Simulation summary

HISS run on V_O with added N near the a-HfO2/a-SiO2 interface, 2.7 Å into the amorphous HfO2 from interface 1 (remark: one site in one model; the passivant doesn't stay bonded at the defect; the defect moves or rebonds away from this site; includes a wider rearrangement of the stack; the same calculation in HSE06 missed its lab check) finished: (+5/+4) charge transition level above the VBM of amorphous HfO2 = 1.29 eV
r²SCAN run on V_O with added F near the a-HfO2/a-Al2O3 interface, 1.9 Å into the amorphous HfO2 from interface 1 (remark: one site in one model; the glass itself may hold the carrier; a nearby site is lower; a lower state of another sort isn't counted; the same calculation in HSE06 missed its lab check) finished: (+1/-1) charge transition level above the VBM of amorphous HfO2 = 3.65 eV